ordered CdSe0.6Te0.4 (Immm) by SCAN+rVV10 -> ΔEf -0.45 eV atom⁻¹
MgMn2Se2Te (Imm2) by PET-OMat-S (machine-learned potential) (remark: not the ground state) -> ΔEf -0.56 eV atom⁻¹
LiSc2O3H (Immm) by HSE -> ΔEf -2.54 eV atom⁻¹
La3Y3Zn3AlGa2 (Imm2) by MACE-MPA-0 (machine-learned potential) -> ΔEf -0.44 eV atom⁻¹
HfZr3Zn2 (P4mm) by rev-vdW-DF2 (remark: doubtful: it includes the strain energy of another functional's geometry) -> ΔEf -0.18 eV atom⁻¹
Mg4SSe3 (Cm) by GGA-PBEsol -> ΔEf -1.27 eV atom⁻¹
SrCaI3Br (C2/m) by DFT-LDA (remark: doubtful: it includes the strain energy of another functional's geometry) -> ΔEf -2.09 eV atom⁻¹
La2AlPtGe2 (Pc) by PET-OMAD-S (machine-learned potential) -> ΔEf -0.91 eV atom⁻¹
intermetallic Pt5Rh (P-62m) by DFT-LDA (remark: doubtful: it includes the strain energy of another functional's geometry) -> ΔEf 0.08 eV atom⁻¹
B20 CoSi by r²SCAN -> ΔEf -0.51 eV atom⁻¹; vs experiment: formation enthalpy -100.4 kJ/mol (298 K)
ordered Ta0.5Nb0.5B2 (Pmma), 2 + 2 superlattice by GGA-PBEsol -> ΔEf -0.76 eV atom⁻¹
intermetallic Ir2PtCu2Al3 (Cmm2) by vdW-DF3-opt2 -> ΔEf -0.50 eV atom⁻¹
Cd4LaY (F-43m) by DFT-LDA -> ΔEf -0.34 eV atom⁻¹
iridium palladium silicide IrPdSi2 (Pmc21) by GGA-PBEsol -> ΔEf -0.71 eV atom⁻¹
K2PBr5 (C2) by r²SCAN+D3(BJ) (remark: doubtful: it includes the strain energy of another functional's geometry) -> ΔEf -1.27 eV atom⁻¹
intermetallic Ga3Sn (Pm-3m) by PET-OMat-S (machine-learned potential) -> ΔEf 0.04 eV atom⁻¹
YAgS2 (P2/m) by DFT-LDA -> ΔEf -1.45 eV atom⁻¹
ordered Hf0.5Ti1.5MoPt (I4mm) by r²SCAN -> ΔEf -0.65 eV atom⁻¹
ordered HfTe0.75Se0.25 (I4mm) by rVV10 -> ΔEf -0.68 eV atom⁻¹
Li3H2F (P-3m1) by RPA@r²SCAN -> ΔEf -1.36 eV atom⁻¹
Ni8B3C (P422) by r²SCAN -> ΔEf -0.09 eV atom⁻¹
InGeO3 (P-31m) by r²SCAN+D3(BJ) -> ΔEf -1.69 eV atom⁻¹
Al4NP2Sb (P-4m2) by GGA-PBEsol -> ΔEf -0.42 eV atom⁻¹
W2VSi6 (C222) by OFR2 (remark: doubtful: it includes the strain energy of another functional's geometry) -> ΔEf -0.32 eV atom⁻¹